Calculated properties

At the HSE06 level, the manganese-fluorine pair (Mn_Ga–F_i) in GaN (charge +2, spin 1/2, about Cs symmetry, nucleus: Ga with 4 N at 1.93 to 2.04 Å, 3.24 Å from the atom with the most spin, mean of 2 alike) (remark: may be spin-contaminated) shows a ⁶⁹Ga quadrupolar coupling constant CQ of 27.3 MHz, a ηQ of 0.25, a Voronoi atomic spin population ρ of 0.004 electrons, a spin-up minus spin-down s occupation in the atom's PAW sphere of 0.003 electrons, a Np↑ − Np↓ in the atom's PAW sphere of 0.002 electrons and a d-orbital spin population in the atom's PAW sphere of -0.001 electrons.